Task: estimate the r2SCAN+rVV10 result for the reaction H2Se(g) → SeH* + H* (dissociative adsorption) at two neighbouring rebonded atoms at a step's foot (bare Si and bare Si) on otherwise H-covered Si(001)-2×1 with rebonded SB steps (4.73 nm² cell).
Answer: d(Se–Si) at the TS (bond formed) 3.32 Å, d(H–Si) at the TS (bond formed) 2.33 Å, transition-state interatomic distance of the Se–H bond broken in the reaction 1.51 Å and ν_i(TS), lower bound 20 cm^-1